## TiCpCl3 adsorbed on Si/Ti-terminated C54-TiSi2(131) (axes a < b < c)
rev-vdW-DF2 results
remark: some starts fell apart, so it may be short-lived
shortest Ti–Si bond length between adsorbate and surface: 2.52 Å
shortest bond between an Ti atom of the adsorbate and an Ti atom of the surface: 3.27 Å
shortest Cl–Ti bond length between adsorbate and surface: 2.37 Å
longest Ti-C bond length in the adsorbate: 2.45 Å
longest intra-adsorbate C-C bond length: 1.42 Å
longest Ti-Cl bond length in the adsorbate: 2.63 Å